When Be2 Cl6 Hg1 In2 in P-1, #2 is calculated with r2SCAN+rVV10, the mean Bader atomic volume of mercury is 35.5 Å^3, the mean Bader atomic volume of beryllium is 1.8 Å^3, the mean Bader atomic volume of indium is 28.0 Å^3 and the mean Bader atomic volume of chlorine is 29.7 Å^3.
When YRh6Ge4 in P-6m2 is calculated with r²SCAN, the mean Bader atomic volume of yttrium is 14.8 Å^3, the mean Bader atomic volume of rhodium is 16.8 Å^3 and the mean Bader atomic volume of germanium is 13.4 Å^3.
We ran r²SCAN on Co1 Sc4 Zr1 in C2/m, #12 and found that its mean Bader atomic volume of scandium is 15.3 Å^3, its mean Bader atomic volume of zirconium is 38.4 Å^3 and its mean Bader atomic volume of cobalt is 29.1 Å^3.
We ran r²SCAN on Ca2 P1 Pt8 in Amm2, #38 and found that its mean Bader atomic volume of calcium is 12.9 Å^3, its mean Bader atomic volume of platinum is 19.9 Å^3 and its mean Bader atomic volume of phosphorus is 13.0 Å^3.
We ran r²SCAN on Au7P10I in P-31m and found that its mean Bader atomic volume of gold is 24.6 Å^3, its mean Bader atomic volume of phosphorus is 16.6 Å^3 and its mean Bader atomic volume of iodine is 37.4 Å^3.
We ran r²SCAN on Cu1 Ga1 Pt3 in C2/c, #15 and found that its mean Bader atomic volume of platinum is 17.2 Å^3, its mean Bader atomic volume of copper is 9.9 Å^3 and its mean Bader atomic volume of gallium is 10.0 Å^3.
When Mg3 Sc13 in Amm2, #38 is calculated with r²SCAN, the mean Bader atomic volume of scandium is 23.5 Å^3 and the mean Bader atomic volume of magnesium is 24.8 Å^3.
When Cs3 O6 Sr2 U1 in C2/m, #12 is calculated with r2SCAN+U, the mean Bader atomic volume of cesium is 30.9 Å^3, the mean Bader atomic volume of strontium is 17.7 Å^3, the mean Bader atomic volume of uranium is 15.9 Å^3 and the mean Bader atomic volume of oxygen is 16.5 Å^3.